With DFT-PBE, we obtain for Fe₂B₂Si (space group Cmcm) a maximum local spin moment of 1.810 μ_B.
With LAK, we obtain for VCrO₃ (space group R3c) a maximum local spin moment of 2.955 μ_B.
With SCAN, we obtain for rhodochrosite (manganese carbonate) (space group R-3c) (-1.5% biaxial strain in the (10-10) plane) a maximum local spin moment of 4.551 μ_B. Experimentally, unstrained MnCO3 (calcite, R-3c) has an ordered moment of 5 μB (for Mn).
Calculations on NaGd4MnO8 (space group Cmmm) with PBE+U yield a maximum local spin moment of 6.860 μ_B.
With PBE+U, we obtain for MnBa₂B₂O₆ (space group R-3m) a maximum local spin moment of 4.630 μ_B.
Calculations on H2PbNi2As2O10 (space group C2/m) with DFT (LDA) (remark: not the ground state) yield a maximum local spin moment of 0.713 μ_B.
With LDA (VWN)+U, we obtain for NaCrO₂ (sodium chromite) (space group C2/m) a maximum local spin moment of 2.641 μ_B.
With SCAN, we obtain for Ti₂MoHfO₈ (space group Cmm2) a maximum local spin moment of 1.463 μ_B.